DFT results

Compound, System, Functional, Minimum bond distance r_min(Al–N) [angstrom], Longest Al–N bond length [angstrom], Al–N bond length to the adsorbate [angstrom]
bare AlN(10-10), "surface Al atom (bonded to 3 N, and to N of the adsorbate; level with the adsorbate-free surface's top heavy atom) beside intact adsorbed HNMe2, coverage 1.08 per nm²", r2SCAN+rVV10, 1.79, 1.89, 1.99